First-principles data

Crystal  System  Method  Remark  Result
HCOOH(a) → CHOH(a) + O(a) on Ru(0001) precovered with 1.3 hexafluoroacetylacetonato ligands/nm²  1.59 nm² cell, hfac: hexafluoroacetylacetonate  rev-vdW-DF2  this method missed its lab check on clean surfaces' barriers; any barrier to entering the layer is left out  apparent activation energy relative to the gas-phase reactant -0.21 eV
reaction Mo(CH2CHCH2)Cp(CO)2* → Mo(CH2CCH2)Cp(CO)2* + H* on Mo(321) precovered with 1.8 (Cp) per nm²  surface cell area 1.67 nm²  RPBE//rev-vdW-DF2  -  apparent activation energy relative to the gas-phase reactant -0.16 eV
*Ir(CH2CHCH2)(CO)3 → *Ir(CH2CCH2)(CO)3 + *H on Ir(211) predosed with oxygen to 7.7 atoms nm⁻²  surface cell area 1.82 nm²  rev-vdW-DF2  this method missed its lab check on clean surfaces' barriers; the barrier may be too high, as the path starts above the reactants' lowest state  apparent activation energy relative to the gas-phase reactant -1.47 eV; transition-state destabilization relative to the clean surface, both energies referenced to the gas (positive = less stable) 2.47 eV